binary-encounter-Bethe (BEB) theory on G0W0 levels//ωB97X-D3(BJ) predicts that gaseous Rh(C5Me5)(cod) (name: (1,5-cyclooctadiene)(pentamethylcyclopentadienyl)rhodium) (remark: not checked against measurements) has a peak total electron-impact ionization cross section of 58.2 Å² and an electron energy at the peak of the ionization cross section of 70 eV.
r2SCAN+rVV10 gives a single Zn adatom on clean AlN(10-10) a distance to the nearest N atom (at the easiest hop's saddle) of 2.66 Å, a height above the clean surface's outermost atom (at the easiest hop's saddle) of 1.72 Å, a Bader charge (at the easiest hop's saddle) of 0.00 e and a magnitude of its Hirshfeld spin moment (at the easiest hop's saddle) of 0.00 μB.